Calculated properties

Crystal & Symmetry & Case & Method & Result & experiment \\
\hline
K3AlF6 & Fm-3m & - & HSE06 & mean atomic volume 16.0 Å^3/atom & - \\
tetragonal SrRe$_2$O$_8$ & I4/m & - & PBE & E$_f$ -2.10 eV atom⁻¹ & - \\
tetragonal Li$_4$BN$_2$(N$_3$) & P4/mmm & - & r²SCAN & mean atomic volume 12.3 Å^3/atom & - \\
NiScAsO6 & P312 & compare: mixture & PBEsol against the same mixture & ΔE vs. competing-phase mixture (PBEsol) -108 meV/atom & - \\
CuAl3As2Se2 & P-4m2 & - & r²SCAN & magnetization M 0.00 μ_B/atom & - \\
NbMoO3Br5 & P1 & no spin & vdW-DF3-opt2 & mean atomic volume 25.2 Å^3/atom & - \\
rhombohedral YOCl & - & - & r²SCAN & r2SCAN electronic dielectric constant 3.35 & - \\
Tl3NbSe4 & I-43m & - & PBE & mean atomic volume 32.5 Å^3/atom & - \\
cubic ordered Rb$_{0.5}$K$_{0.5}$MgF$_3$ & Fm$\bar{3}$m & - & r²SCAN & crystallographic density D$_x$ 3.68 g cm⁻³; E$_{hull}$ (compound itself excluded from the hull) 3 meV/atom; atomisation energy per atom 4.58 eV atom⁻¹ & - \\
tetragonal Mg$_3$BeSe$_4$ & I$\bar{4}$2m & compare: mixture & LDA & V$_0$ (LDA) 22.79 Å^3/atom; E$_f$ (LDA) -1.103 eV atom⁻¹ & - \\
Hg3Re2O8 & P-1 & no spin & r2SCAN+rVV10 & E$_f$ -1.29 eV atom⁻¹ & - \\
UMoIr6 & P4/mmm & - & r²SCAN & maximum local moment m$_{max}$ 1.14 Bohr magnetons; magnetisation μ$_{0M}$ 0.12 T; magnitude of the spin polarization at the Fermi level 47 %; energy gain of the FM state over the most stable alternative spin configuration 19 meV per magnetic atom & - \\
triclinic Na$_3$NCl$_6$ & P$\bar{1}$ & - & r²SCAN & magnetization M 0.00 μ_B/atom & - \\
orthorhombic LuCo$_2$P & Cmcm & - & PBE & computed bandgap energy 0.00 eV & - \\
cubic Fe$_2$RhSi & F$\bar{4}$3m & transition: Curie & PBE linear response, Monte Carlo & T$_C$ (linear response) 1016 K & - \\
zinc-blende AlAs & - & - & HSE06 & E$_f$ -0.61 eV atom⁻¹ & formation enthalpy = -27 kcal/mol \\